{"formula": "GaAs", "sg": "F-43m", "case": "ordered alloy with Sc on 1 of 8 Ga sites, neutral Ga7ScAs8 cell of symmetry F-43m", "xc": "RPBE", "mean lattice constant a (of the host's cell) [Å]": 5.866}